## Ru3Rh2Pt [C2/m, #12]
DFT-r2SCAN results
Im ε_inter at ħω = 3 eV: 19
Im ε_inter at ħω = 5 eV: 4.4

## AgAuSn [R-3m, #166]
DFT-r2SCAN results
Im ε_inter at ħω = 3 eV: 15
Im ε_inter at ħω = 5 eV: 4.7

## Sc2Ni2Be [C2/c, #15]
DFT-r2SCAN results
Im ε_inter at ħω = 0.5 eV: 80
Im ε_inter at ħω = 0.75 eV: 55
Im ε_inter at ħω = 1 eV: 42
Im ε_inter at ħω = 1.25 eV: 33
Im ε_inter at ħω = 1.5 eV: 24
Im ε_inter at ħω = 2 eV: 16

## Zr10GeSb6 [P-31m, #162]
DFT-r2SCAN results
Im ε_inter at ħω = 3 eV: 12
Im ε_inter at ħω = 5 eV: 12

## NbZnGa [P4/nmm, #129]
DFT-r2SCAN results
Im ε_inter at ħω = 0.5 eV: 46
Im ε_inter at ħω = 0.75 eV: 36
Im ε_inter at ħω = 1 eV: 36
Im ε_inter at ħω = 1.25 eV: 29
Im ε_inter at ħω = 1.5 eV: 26
Im ε_inter at ħω = 2 eV: 21

## SrIr4In8 [I4/mmm, #139]
DFT-r2SCAN results
Im ε_inter at ħω = 3 eV: 9.5
Im ε_inter at ħω = 5 eV: 11

## Sr4AlSb4 [P42/nmc, #137]
r2SCAN+rVV10 results
Im ε_inter at ħω = 0.5 eV: 19
Im ε_inter at ħω = 0.75 eV: 6.9
Im ε_inter at ħω = 1 eV: 4.9
Im ε_inter at ħω = 1.25 eV: 1.1
Im ε_inter at ħω = 1.5 eV: 1.7
Im ε_inter at ħω = 2 eV: 4.1

## SrCd2Ge2 [I4/mmm, #139]
DFT-r2SCAN results
Im ε_inter at ħω = 3 eV: 16
Im ε_inter at ħω = 5 eV: 6.1

## CoGa5 [I4/mcm, #140]
DFT-r2SCAN results
Im ε_inter at ħω = 0.5 eV: 31
Im ε_inter at ħω = 0.75 eV: 25
Im ε_inter at ħω = 1 eV: 29
Im ε_inter at ħω = 1.25 eV: 28
Im ε_inter at ħω = 1.5 eV: 45
Im ε_inter at ħω = 2 eV: 52

## BaYSn2 [P4/mmm, #123]
DFT-r2SCAN results
Im ε_inter at ħω = 0.5 eV: 41
Im ε_inter at ħω = 0.75 eV: 26
Im ε_inter at ħω = 1 eV: 18
Im ε_inter at ħω = 1.25 eV: 14
Im ε_inter at ħω = 1.5 eV: 12
Im ε_inter at ħω = 2 eV: 18

## Y2SbS [R-3m]
r2SCAN+rVV10 results
Im ε_inter at ħω = 0.5 eV: 12
Im ε_inter at ħω = 0.75 eV: 12
Im ε_inter at ħω = 1 eV: 11
Im ε_inter at ħω = 1.25 eV: 7.9
Im ε_inter at ħω = 1.5 eV: 6.7
Im ε_inter at ħω = 2 eV: 6.0

## Ti2CoIr2AuAl2 [P-4m2]
DFT-r2SCAN results
Im ε_inter at ħω = 3 eV: 21
Im ε_inter at ħω = 5 eV: 12

## Ca2Cu3AlSi4 [P-4m2, #115]
DFT-r2SCAN results
Im ε_inter at ħω = 0.5 eV: 22
Im ε_inter at ħω = 0.75 eV: 23
Im ε_inter at ħω = 1 eV: 15
Im ε_inter at ħω = 1.25 eV: 9.7
Im ε_inter at ħω = 1.5 eV: 11
Im ε_inter at ħω = 2 eV: 15

## Ba2AgAl [P21/m, #11]
DFT-r2SCAN results
Im ε_inter at ħω = 3 eV: 6.7
Im ε_inter at ħω = 5 eV: 2.8

## YNiP [P-6m2, #187]
DFT-r2SCAN results
Im ε_inter at ħω = 3 eV: 6.4
Im ε_inter at ħω = 5 eV: 8.6

## YRh4B4 [P42/n, #86]
DFT-r2SCAN results
Im ε_inter at ħω = 3 eV: 14
Im ε_inter at ħω = 5 eV: 9.3

## BaCuMg2S4 [Cmcm, #63]
DFT-r2SCAN results
Im ε_inter at ħω = 3 eV: 0.42
Im ε_inter at ħω = 5 eV: 6.2

## Ni5SnS [P4/mmm, #123]
DFT-r2SCAN results
Im ε_inter at ħω = 0.5 eV: 50
Im ε_inter at ħω = 0.75 eV: 48
Im ε_inter at ħω = 1 eV: 38
Im ε_inter at ħω = 1.25 eV: 27
Im ε_inter at ħω = 1.5 eV: 27
Im ε_inter at ħω = 2 eV: 18

## MgScZrS4 [Imma]
DFT-r2SCAN results
Im ε_inter at ħω = 0.5 eV: 1.4
Im ε_inter at ħω = 0.75 eV: 1.6
Im ε_inter at ħω = 1 eV: 1.8
Im ε_inter at ħω = 1.25 eV: 0.70
Im ε_inter at ħω = 1.5 eV: 0.33
Im ε_inter at ħω = 2 eV: 0.20

## ordered Ba0.5Ca0.5Pd2In [P-6m2, #187]
DFT-r2SCAN results
Im ε_inter at ħω = 3 eV: 6.8
Im ε_inter at ħω = 5 eV: 4.1

## ordered Ni2Ge0.5Si0.5 [Pnma, #62]
DFT-r2SCAN results
Im ε_inter at ħω = 3 eV: 12
Im ε_inter at ħω = 5 eV: 10

## Fe3Pd2Pt [Cmmm]
DFT-r2SCAN results
Im ε_inter at ħω = 3 eV: 14
Im ε_inter at ħω = 5 eV: 6.4

## Ca2ZnAl [P4/mmm, #123]
DFT-r2SCAN results
Im ε_inter at ħω = 3 eV: 7.4
Im ε_inter at ħω = 5 eV: 3.9

## Zr3NiRhAuAl3 [P-6, #174]
DFT-r2SCAN results
Im ε_inter at ħω = 3 eV: 17
Im ε_inter at ħω = 5 eV: 9.4

## Ti3PdO [Cmcm, #63]
DFT-r2SCAN results
Im ε_inter at ħω = 0.5 eV: 77
Im ε_inter at ħω = 0.75 eV: 50
Im ε_inter at ħω = 1 eV: 42
Im ε_inter at ħω = 1.25 eV: 35
Im ε_inter at ħω = 1.5 eV: 31
Im ε_inter at ħω = 2 eV: 24

## ordered W0.8Mo0.2Cr [P4/mmm, #123]
DFT-r2SCAN results
Im ε_inter at ħω = 3 eV: 26
Im ε_inter at ħω = 5 eV: 23

## Ca2Ir4GaGe3 [P-4m2, #115]
DFT-r2SCAN results
Im ε_inter at ħω = 3 eV: 10
Im ε_inter at ħω = 5 eV: 5.9

## HfZnGa6 [P4/mmm, #123]
DFT-r2SCAN results
Im ε_inter at ħω = 3 eV: 20
Im ε_inter at ħω = 5 eV: 5.7

## RuIrGaAl [F-43m, #216]
DFT-r2SCAN results
Im ε_inter at ħω = 0.5 eV: 23
Im ε_inter at ħω = 0.75 eV: 8.0
Im ε_inter at ħω = 1 eV: 4.0
Im ε_inter at ħω = 1.25 eV: 2.4
Im ε_inter at ħω = 1.5 eV: 3.1
Im ε_inter at ħω = 2 eV: 6.8

## AgAuSe4 [P21/m, #11]
r2SCAN+rVV10 results
Im ε_inter at ħω = 3 eV: 15
Im ε_inter at ħω = 5 eV: 6.7

## TaRhIrPd [Pmmm, #47]
DFT-r2SCAN results
Im ε_inter at ħω = 3 eV: 33
Im ε_inter at ħω = 5 eV: 9.8

## Ba2Mg3Ag [R-3m, #166]
DFT-r2SCAN results
Im ε_inter at ħω = 0.5 eV: 65
Im ε_inter at ħω = 0.75 eV: 44
Im ε_inter at ħω = 1 eV: 38
Im ε_inter at ħω = 1.25 eV: 23
Im ε_inter at ħω = 1.5 eV: 21
Im ε_inter at ħω = 2 eV: 10